Within G₀W₀@r2SCAN (with r2SCAN's spin-orbit coupling added), CaN3W [#12] is found to have a calculated least direct gap by G0W0 with spin-orbit coupling of 1.47 eV and a calculated excess of the least direct gap over the band gap by G0W0 with spin-orbit coupling of 0.03 eV.
Within G₀W₀@r2SCAN (with r2SCAN's spin-orbit coupling added), cubic magnesium germanide is found to have a calculated least direct gap by G0W0 with spin-orbit coupling of 1.87 eV and a calculated excess of the least direct gap over the band gap by G0W0 with spin-orbit coupling of 1.18 eV.
BaTe3 (barium tritelluride) [#113] was studied in G₀W₀@r2SCAN (with r2SCAN's spin-orbit coupling added), where its calculated least direct gap by G0W0 with spin-orbit coupling equals 1.62 eV and its calculated excess of the least direct gap over the band gap by G0W0 with spin-orbit coupling equals 0.00 eV.
O8SnTi3 [#3] was studied in G₀W₀@r2SCAN (with r2SCAN's spin-orbit coupling added), where its calculated least direct gap by G0W0 with spin-orbit coupling equals 4.37 eV and its calculated excess of the least direct gap over the band gap by G0W0 with spin-orbit coupling equals 0.20 eV.
GeO (germanium monoxide) [#19] was studied in G₀W₀@r2SCAN (with r2SCAN's spin-orbit coupling added), where its calculated least direct gap by G0W0 with spin-orbit coupling equals 1.85 eV and its calculated excess of the least direct gap over the band gap by G0W0 with spin-orbit coupling equals 0.02 eV.
Within G₀W₀@r2SCAN (with r2SCAN's spin-orbit coupling added), RaSi2O5 [C2/c] is found to have a calculated least direct gap by G0W0 with spin-orbit coupling of 7.63 eV and a calculated excess of the least direct gap over the band gap by G0W0 with spin-orbit coupling of 0.00 eV.
Within G₀W₀@r2SCAN (with r2SCAN's spin-orbit coupling added), Cs2GeF6 (cesium hexafluorogermanate) [#225] is found to have a calculated least direct gap by G0W0 with spin-orbit coupling of 11.27 eV and a calculated excess of the least direct gap over the band gap by G0W0 with spin-orbit coupling of 0.00 eV.
Within G₀W₀@r2SCAN, Ca3Al3N5 [P-1] is found to have a calculated least direct gap by G0W0 with spin-orbit coupling of 4.43 eV and a calculated excess of the least direct gap over the band gap by G0W0 with spin-orbit coupling of 0.12 eV.
Within G₀W₀@r2SCAN (with r2SCAN's spin-orbit coupling added), ordered Ga0.5Al0.5N [#26] is found to have a calculated least direct gap by G0W0 with spin-orbit coupling of 4.86 eV and a calculated excess of the least direct gap over the band gap by G0W0 with spin-orbit coupling of 0.00 eV.
wurtzite aluminum nitride was studied in G₀W₀@r2SCAN, where its calculated least direct gap by G0W0 with spin-orbit coupling equals 6.41 eV and its calculated excess of the least direct gap over the band gap by G0W0 with spin-orbit coupling equals 0.00 eV.
Within G₀W₀@r2SCAN (with r2SCAN's spin-orbit coupling added), BiO4Sc [#65] is found to have a calculated least direct gap by G0W0 with spin-orbit coupling of 2.21 eV and a calculated excess of the least direct gap over the band gap by G0W0 with spin-orbit coupling of 0.00 eV.
MgCd2Se3 [Cmc21] was studied in G₀W₀@r2SCAN (with r2SCAN's spin-orbit coupling added), where its calculated least direct gap by G0W0 with spin-orbit coupling equals 2.61 eV and its calculated excess of the least direct gap over the band gap by G0W0 with spin-orbit coupling equals 0.00 eV.
Within G₀W₀@r2SCAN (with r2SCAN's spin-orbit coupling added), BaRh2Si9 [#15] is found to have a calculated least direct gap by G0W0 with spin-orbit coupling of 0.53 eV and a calculated excess of the least direct gap over the band gap by G0W0 with spin-orbit coupling of 0.17 eV.
Within G₀W₀@r2SCAN (with r2SCAN's spin-orbit coupling added), Be2MgSe3 [#9] is found to have a calculated least direct gap by G0W0 with spin-orbit coupling of 4.66 eV and a calculated excess of the least direct gap over the band gap by G0W0 with spin-orbit coupling of 0.37 eV.
Within G₀W₀@r2SCAN (with r2SCAN's spin-orbit coupling added), powellite (calcium molybdate) is found to have a calculated least direct gap by G0W0 with spin-orbit coupling of 5.95 eV and a calculated excess of the least direct gap over the band gap by G0W0 with spin-orbit coupling of 0.00 eV.
Within G₀W₀@r2SCAN (with r2SCAN's spin-orbit coupling added), Lu2PbS4 [#62] is found to have a calculated least direct gap by G0W0 with spin-orbit coupling of 3.21 eV and a calculated excess of the least direct gap over the band gap by G0W0 with spin-orbit coupling of 0.31 eV.
Within G₀W₀@r2SCAN, Mg2VN3 [Cmc21] is found to have a calculated least direct gap by G0W0 with spin-orbit coupling of 3.72 eV and a calculated excess of the least direct gap over the band gap by G0W0 with spin-orbit coupling of 0.36 eV.
B2Ba3O12Ti3 [#189] was studied in G₀W₀@r2SCAN (with r2SCAN's spin-orbit coupling added), where its calculated least direct gap by G0W0 with spin-orbit coupling equals 4.68 eV and its calculated excess of the least direct gap over the band gap by G0W0 with spin-orbit coupling equals 0.56 eV.
Within G₀W₀@r2SCAN (with r2SCAN's spin-orbit coupling added), Bi2WO6 (bismuth tungstate) [#41] is found to have a calculated least direct gap by G0W0 with spin-orbit coupling of 3.62 eV and a calculated excess of the least direct gap over the band gap by G0W0 with spin-orbit coupling of 0.00 eV.
Within G₀W₀@r2SCAN (with r2SCAN's spin-orbit coupling added), kesterite Ag2Se4SiZn is found to have a calculated least direct gap by G0W0 with spin-orbit coupling of 2.05 eV and a calculated excess of the least direct gap over the band gap by G0W0 with spin-orbit coupling of 0.00 eV.
Within G₀W₀@r2SCAN, Al2CaP2 [#194] is found to have a calculated least direct gap by G0W0 with spin-orbit coupling of 2.72 eV and a calculated excess of the least direct gap over the band gap by G0W0 with spin-orbit coupling of 1.49 eV.
Within G₀W₀@r2SCAN (with r2SCAN's spin-orbit coupling added), Bi2OSe2 [P4/nmm] is found to have a calculated least direct gap by G0W0 with spin-orbit coupling of 0.65 eV and a calculated excess of the least direct gap over the band gap by G0W0 with spin-orbit coupling of 0.00 eV.
zircon-type LuVO4 [I41/amd] was studied in G₀W₀@r2SCAN (with r2SCAN's spin-orbit coupling added), where its calculated least direct gap by G0W0 with spin-orbit coupling equals 5.15 eV and its calculated excess of the least direct gap over the band gap by G0W0 with spin-orbit coupling equals 0.00 eV.
Within G₀W₀@r2SCAN (with r2SCAN's spin-orbit coupling added), P6Sn2Sr5 [#55] is found to have a calculated least direct gap by G0W0 with spin-orbit coupling of 1.29 eV and a calculated excess of the least direct gap over the band gap by G0W0 with spin-orbit coupling of 0.03 eV.